DFT results

r²SCAN predicts that Rb2SrSn2S4 in C2/m (+2% biaxial strain in the (001) plane, other dimensions held) has an energy relative to the unstrained structure of 4.198 meV/atom and a mean in-plane stress σ_∥ (positive = tensile) of 1.103 GPa.

EAM (force field) predicts that PtW₃ in Pm-3n (under biaxial strain of -1% in the (001) plane) has an energy relative to the unstrained structure of 6.130 meV/atom and a mean in-plane stress σ_∥ (positive = tensile) of -5.991 GPa.

HSE gives epsilon-NTi₂ in P4₂/mnm (under biaxial strain of -2.4% in the (100) plane) an energy relative to the unstrained structure of 13.78 meV/atom and a mean in-plane stress σ_∥ (positive = tensile) of -7.830 GPa.

r2SCAN+rVV10 gives ordered Sn₀.₆₂₅Ge₀.₃₇₅O in P4mm (under biaxial strain of -0.75% in the (001) plane) an energy relative to the unstrained structure of 1.349 meV/atom and a mean in-plane stress σ_∥ (positive = tensile) of -1.622 GPa.

GFN1-xTB (tight binding) predicts that CoNi₂PdSi₄ in Pm (under biaxial strain of -1.5% in the (001) plane) has an energy relative to the unstrained structure of 3.481 meV/atom and a mean in-plane stress σ_∥ (positive = tensile) of -2.620 GPa.

PET-OMAD-S (machine-learned potential) gives AsRh in Pnma (+1.6% uniaxial strain parallel to [001]) an energy relative to the unstrained structure of 1.697 meV/atom and a uniaxial tensile stress (negative in compression) of 2.237 GPa.

rev-vdW-DF2 predicts that Bi₂Se₂Te in R3m (under biaxial strain of +3% in the (0001) plane) has an energy relative to the unstrained structure of 11.40 meV/atom and a mean in-plane stress σ_∥ (positive = tensile) of 2.001 GPa.

r²SCAN predicts that Al₄Ga₂N₃P₃ in Cm (under biaxial strain of -1% in the (100) plane) has an energy relative to the unstrained structure of 2.506 meV/atom and a mean in-plane stress σ_∥ (positive = tensile) of -2.629 GPa.

r²SCAN predicts that Rh4CuAl5 in P4/mmm (+2.4% biaxial strain in the (001) plane, other dimensions held) has an energy relative to the unstrained structure of 20.42 meV/atom and a mean in-plane stress σ_∥ (positive = tensile) of 9.780 GPa.

rigid-ion Morse (force field) gives ordered Ti₀.₅Zr₀.₅O₂ in C2/m (+3% uniaxial strain parallel to [001]) an energy relative to the unstrained structure of 6.471 meV/atom and a uniaxial tensile stress (negative in compression) of 4.895 GPa.

GGA-PBEsol predicts that Sn2Ge2SeTe3 in Cm (+3% shear strain between [010] and [001]) has an energy relative to the unstrained structure of 2.694 meV/atom and a shear component of the stress tensor of 1.040 GPa.

r²SCAN predicts that Nb₂O₆Sn in C2/c (+4.5% equibiaxial strain in (001), other strain components zero) (remark: doubtful) has an energy relative to the unstrained structure of 39.88 meV/atom.

PET-OMat-S (machine-learned potential) predicts that Cl₅Hf₂O in I4/mmm (under biaxial strain of +1% in the (001) plane) has an energy relative to the unstrained structure of 2.394 meV/atom and a mean in-plane stress σ_∥ (positive = tensile) of 1.322 GPa.

SevenNet-l3i5 (machine-learned potential) gives Y4Rh2Co2BC in I4/mmm (-1% uniaxial strain along [001]) an energy relative to the unstrained structure of 1.964 meV/atom and a uniaxial tensile stress (negative in compression) of -3.487 GPa.

r2SCAN+rVV10 predicts that O₅PdS₂ in C2/c (under biaxial strain of +2.4% in the (010) plane) has an energy relative to the unstrained structure of 0.587 meV/atom and a mean in-plane stress σ_∥ (positive = tensile) of 0.461 GPa.

MACE-MPA-0 (machine-learned potential) gives CaO₆Sr₅ in C2/m (under biaxial strain of -2% in the (010) plane) an energy relative to the unstrained structure of 8.165 meV/atom and a mean in-plane stress σ_∥ (positive = tensile) of -3.969 GPa.

GFN1-xTB (tight binding) gives ordered Ga₀.₂₅Al₀.₇₅P₀.₅As₀.₅ in Amm2 (-2.4% equibiaxial strain in (010), other strain components zero) an energy relative to the unstrained structure of 13.48 meV/atom and a mean in-plane stress σ_∥ (positive = tensile) of -4.372 GPa.

GGA-PBEsol predicts that AgAsLi₂S₃Se in Cm (under biaxial strain of -1.2% in the (100) plane) has an energy relative to the unstrained structure of 1.382 meV/atom and a mean in-plane stress σ_∥ (positive = tensile) of -0.785 GPa.

r²SCAN gives Bi₂S₂Sb in C2/m (under biaxial strain of +1.5% in the (001) plane) an energy relative to the unstrained structure of 1.981 meV/atom and a mean in-plane stress σ_∥ (positive = tensile) of 0.729 GPa.

PET-OMAD-S (machine-learned potential) predicts that SrTiO3 in I4/m (+2% biaxial strain in the (001) plane) has an energy relative to the unstrained structure of 2.601 meV/atom and a mean in-plane stress σ_∥ (positive = tensile) of 1.845 GPa.

PET-MAD-S 1.6 (machine-learned potential) gives AlB₂ in P6/mmm (+2.4% shear deformation between [11-20] and [1-100]) an energy relative to the unstrained structure of 3.256 meV/atom and a shear component of the stress tensor of 5.196 GPa.

PET-OMat-S (machine-learned potential) gives CuPt₇ in Fm-3m (under biaxial strain of +2% in the (001) plane) an energy relative to the unstrained structure of 5.620 meV/atom and a mean in-plane stress σ_∥ (positive = tensile) of 2.907 GPa.

MACE-MPA-0+D3(BJ) (machine-learned potential) gives phenacite-type Ge₃N₄ (+3.6% shear deformation between [1-100] and [11-20]) an energy relative to the unstrained structure of 2.367 meV/atom and a shear component of the stress tensor of 1.915 GPa.

rigid-ion Morse (force field) predicts that Zn2GeO4 in R-3 (-3% uniaxial strain along [0001]) has an energy relative to the unstrained structure of 5.861 meV/atom and a uniaxial tensile stress (negative in compression) of -4.774 GPa.

PET-OMAD-S (machine-learned potential) predicts that Au₃In₂Ni₄ in C2/m (under biaxial strain of +1% in the (001) plane) has an energy relative to the unstrained structure of 1.979 meV/atom and a mean in-plane stress σ_∥ (positive = tensile) of 2.166 GPa.

MACE-MPA-0 (machine-learned potential) gives CsTlTaCl6 in P3m1 (+3% biaxial strain in the (0001) plane) (remark: doubtful: it relaxed to a cell whose proportions differ from the given one's by over 8%) an energy relative to the unstrained structure of 5.389 meV/atom and a mean in-plane stress σ_∥ (positive = tensile) of 0.718 GPa.

MACE-MPA-0 (machine-learned potential) gives Co₄FeGa₃ in R-3m (under biaxial strain of -1% in the (0001) plane) an energy relative to the unstrained structure of 3.056 meV/atom and a mean in-plane stress σ_∥ (positive = tensile) of -4.186 GPa.

PET-OMat-S (machine-learned potential) gives Ni6SiGe in P4/mmm (-2% uniaxial strain along [100]) an energy relative to the unstrained structure of 2.577 meV/atom and a uniaxial tensile stress (negative in compression) of -3.656 GPa.

MACE-MPA-0 (machine-learned potential) predicts that Al₄C₅Zr₂ in R-3m (under biaxial strain of +0.75% in the (10-10) plane) has an energy relative to the unstrained structure of 1.542 meV/atom and a mean in-plane stress σ_∥ (positive = tensile) of 2.675 GPa.

GGA-PBEsol gives Cu2GaAlSe4 in Aem2 (+1.2% biaxial strain in the (001) plane) an energy relative to the unstrained structure of 1.435 meV/atom and a mean in-plane stress σ_∥ (positive = tensile) of 0.902 GPa.

MACE-MPA-0 (machine-learned potential) predicts that GeHf₂ in I4/mcm (+1.5% uniaxial strain parallel to [001]) has an energy relative to the unstrained structure of 2.486 meV/atom and a uniaxial tensile stress (negative in compression) of 2.720 GPa.

r²SCAN gives Al₂CdO₄ in P2₁/m (+2% equibiaxial strain in (001), other strain components zero) an energy relative to the unstrained structure of 10.92 meV/atom and a mean in-plane stress σ_∥ (positive = tensile) of 8.565 GPa.